GaIrRuCr, film, in (110) orientation,, ~10 Å thick; v2-sregTM (remark: not the ground state); average DOS within approximately ±0.2 eV of the Fermi level 0.551 states/eV per atom; DOS spin polarization near EF 21.89 %; largest local magnetic moment (spin contribution) 2.372 μ_B